Calculated properties

- Rb$_{2}$SnCl$_{6}$ (rubidium tin chloride) (Fm$\bar{3}$m, no. 225): r²SCAN+rVV10 heat of formation -1.8 eV atom⁻¹ [experiment: formation enthalpy -1529 kJ/mol (single crystal, 298 K)]
- PbCu2SiS4 (P3121): r²SCAN+rVV10 heat of formation -0.6 eV atom⁻¹